* a free-standing (110) film of 16 cation layers cut from monoclinic (P21/c) Hf0.5Zr0.5O2, Hf and Zr in alternate planes, bare: r²SCAN+rVV10 (remark: not checked against measurements) mean cation Bader charge in cation layer 1 (counted from the face with the higher vacuum level) 2.59 e, mean cation Bader charge in cation layer 2 (counted from the face with the higher vacuum level) 2.64 e, mean cation Bader charge in cation layer 3 (counted from the face with the higher vacuum level) 2.66 e, mean cation Bader charge in cation layer 4 (counted from the face with the higher vacuum level) 2.66 e, mean cation Bader charge in cation layer 5 (counted from the face with the higher vacuum level) 2.66 e, mean cation Bader charge in cation layer 6 (counted from the face with the higher vacuum level) 2.66 e